DFT results

r²SCAN predicts that Co on the C site (Co(C)) in Si2CN4 (Aea2) (remark: this charge state isn't settled) has a shortest Co–N separation, defect charge +1 of 1.65 Å, a magnitude of the Co displacement from its lattice site for defect charge +1 of 1.01 Å, a shortest Co–N separation, defect charge -1 of 1.67 Å and a magnitude of the Co displacement from its lattice site for defect charge -1 of 0.73 Å.